Computed values

quartz (SiO₂) (No. 154), C–B defect pair (CO–BSi), charge +1, C1 symmetry, local vibrational mode: the 2nd highest of 4 | r2SCAN meta-GGA (remark: its lab check passed, but had no case like this) | harmonic wavenumber: 1465 cm-1 | harmonic wavenumber (¹⁰B in place of ¹¹B at the defect's B): 1512 cm-1
(2×1)-reconstructed Si(100) surface with each dimer capped by one OH and one H and all OH on the same side of the row, band of the Si-H stretch of SiH bonded to three Si (2 modes per cell) at the reacting site before the step O-H* + MoO2Cl2 → O-MoO2Cl* + HCl, cell area 1.2 nm² | DFT (PBEsol) | harmonic wavenumber (intensity-weighted mean): 2091 cm-1